{"compound": "CaAu2AgAl2", "space_group": "P-3m1", "system": "(11-20) surface, 6.6 Å film", "method": "MACE-MPA-0 (machine-learned potential)", "surface formation energy [J m⁻²]": 0.89}